First-principles data

In-Ga-Zn oxide (amorphous, 5:1:3 metal atomic ratio), Zn atom (bonded to 4 O; 3.97 Å from the defect) at interstitial H (charge -1; as H on metal; nearest metals Zn at 1.7 Å, Zn at 1.9 Å, In at 2.3 Å, Ga at 2.4 Å and Zn at 3.1 Å) / r²SCAN (remark: such values missed their lab check; a learned potential made the glass; usually not the lowest form at this charge) / quadrupole coupling C_Q of ⁶⁷Zn 29.5 MHz / field-gradient asymmetry η 0.80